With r2SCAN meta-GGA, we obtain for EuCoAs₂ (Cmcm) a bare plasma frequency ωpl of 2.57 eV, a vF,rms of 2.70 ×10⁵ m/s, a ρ·λ of 21.7 ×10⁻¹⁶ Ω m², a min. plasma freq. of 1.92 eV, a ħω_p (max) of 3.04 eV and a ρλ product along the best axis of 15.8 ×10⁻¹⁶ Ω m².

With r2SCAN meta-GGA, we obtain for Sr₂ErNpN₄ (P2/m) a M_tot (excl. 4f) of 0.00 μB per formula unit.

With r2SCAN+rVV10 shifted to the HSE06 gap, we obtain for TlAuBr₂ (C2/m) a long-wavelength refractive index of 2.27, an electronic dielectric constant of 5.18, a refractive index n (λ = 589 nm) of 2.39, a Δn (long-wavelength limit) of 0.205, an optical anisotropy Δn (589 nm) of 0.219 and an Abbe number of 15.

Calculations on Sr₃Mg₂Cu₂Sb₄ (P3̄m1) with r2SCAN+rVV10 yield an ab-plane hole mass of 0.17 m0 and a mh* (∥ c) of 3.2 m0.

With HSE06 hybrid DFT, we obtain for CuMg₁₄VO₁₆ (Pmmm) a largest sphere-integrated V moment magnitude of 1.95 Bohr magnetons and a largest sphere-integrated Cu moment magnitude of 0.43 Bohr magnetons.

With r2SCAN meta-GGA, we obtain for Y9Al5S21 (R3) a mean Bader atomic volume of yttrium of 14.6 Å^3, a mean Bader atomic volume of aluminum of 4.8 Å^3 and a mean Bader atomic volume of sulfur of 27.7 Å^3.

With r2SCAN meta-GGA, we obtain for ScGa₆Al₂ (P2₁/c) an unscreened Drude plasma energy of 5.01 eV, a smallest eigenvalue of the unscreened plasma frequency tensor of 4.35 eV, a position of the lowest plasmon resonance of 14.33 eV, a −ε1/ε2 at 633 nm of 0.67, a solar absorptance of an opaque sample of 24 % and a visible light transmission (VLT) through a 10 nm film of 12 %.

As measured, LiTl (β-brass type, Pm-3m) has a formation enthalpy of -53.6 kJ/mol, or -0.278 eV/atom (298 K). Calculations on LiTl (Cmce) with r2SCAN meta-GGA yield a formation enthalpy of -0.2 eV/atom.

Calculations on Y₂InSn₃ (Cmmm) with r2SCAN meta-GGA (remark: metallic, and in good metals electrons carry most of the heat) yield a ratio of bulk to shear moduli (K/G) of 2.11, a longitudinal sound velocity vL of 3.83 km/s, a vt of 2.07 km/s, a mean sound velocity vm of 2.31 km/s, a Debye temperature of 232 K and a κL,min of 0.51 W m⁻¹ K⁻¹.

Calculations on Ca2Pt6GeP (Pmmn) with r2SCAN meta-GGA yield an ε″ (interband, 0.5 eV) of 98, an ε″ (interband, 0.75 eV) of 58, an ε″ (interband, 1 eV) of 31, an ε″ (interband, 1.25 eV) of 20, an ε″ (interband, 1.5 eV) of 16 and an ε″ (interband, 2 eV) of 16.

Calculations on Rb2VSeS2 (C2/m) with r2SCAN+rVV10 shifted to the HSE06 gap yield a long-wavelength refractive index of 2.13, an electronic dielectric constant of 4.52, a refractive index n (λ = 589 nm) of 2.33, a Δn (long-wavelength limit) of 0.321, an optical anisotropy Δn (589 nm) of 0.523 and a direct-transition absorption onset at α = 1 × 10⁴ cm⁻¹ of 2.17 eV.

With r2SCAN + SOC, we obtain for InNbF₆ (R3̄m) a r2SCAN gap with SOC of 3.93 eV.

With r2SCAN meta-GGA, we obtain for PbUZrO6 (P-31c) a V/N of 16 Å^3/atom.

Calculations on Ta₂PdS₅ (C2/m) with r2SCAN meta-GGA yield an absorption cross section per particle volume (C_abs/V) for a small sphere immersed in water, 400 to 700 nm of 8.6 μm²/μm³ and an absorption cross section per particle volume (C_abs/V) for a small sphere immersed in water, 700 to 1350 nm of 6.4 μm²/μm³.

With r2SCAN meta-GGA, we obtain for Y₃MgAg (Cmcm) a B0 of 50 GPa.

With r2SCAN meta-GGA, we obtain for Na₃PuV₂S₆ (C2/m) a hole effective mass along [010] of 2.1 m0, a hole effective mass at 9° from the normal to the bc plane of 2.7 m0 and a mh* (9° from c) of 7.5 m0.

With GW (G0W0@r2SCAN), we obtain for BeSnN₂ (Pna2₁) a theoretical smallest valence-to-conduction band separation at the same k-point of 2.80 eV, a renormalisation factor Z at the valence-band maximum of 0.77, a quasiparticle weight at the conduction band minimum of 0.80, a theoretical band gap including spin-orbit coupling of 2.80 eV and a theoretical minimum vertical band gap in the presence of SOC of 2.80 eV.

Calculations on RbK₂Cu₃P₂ (R3̄m) with r2SCAN meta-GGA yield an average Rb Bader charge of 0.76 e, an average K Bader charge of 0.76 e, an average Cu Bader charge of 0.00 e and an average P Bader charge of -1.14 e.

With r2SCAN meta-GGA, we obtain for TiTa₂Pt (Ama2) an elastic modulus c44 of 159 GPa, an elastic modulus c55 of 94.7 GPa and an elastic modulus c66 of 94.2 GPa.

With r2SCAN meta-GGA, we obtain for RbBiClF₃ (C2/m) a theoretical smallest valence-to-conduction band separation at the same k-point of 4.86 eV and a theoretical band gap including spin-orbit coupling of 4.00 eV.

Calculations on Li₂YbGeOS₃ (Cm) with r2SCAN shifted to the HSE06 gap yield a theoretical optical absorption onset relative to Eg of 0.07 eV, a direct-transition absorption onset at α = 10 × 10⁴ cm⁻¹ of 2.65 eV, a 589 nm absorption coefficient due to k-conserving transitions of 0.00 per μm and a η_max of an ideal 0.5 μm thick solar cell (direct transitions only) of 12.2 %.

With r2SCAN meta-GGA, we obtain for ScTiRh₂ (P4/mmm) an ε″ (interband, 0.5 eV) of 50, an ε″ (interband, 0.75 eV) of 31, an ε″ (interband, 1 eV) of 22, an ε″ (interband, 1.25 eV) of 19, an ε″ (interband, 1.5 eV) of 20 and an ε″ (interband, 2 eV) of 14.

Calculations on ordered Zr₀.₇₅Ti₀.₂₅Zn₂ (P3m1) with r2SCAN meta-GGA yield a V/N of 16 Å^3/atom.

With r2SCAN meta-GGA, we obtain for Ti3Al3C5 (P63/mmc) a B0 of 213 GPa.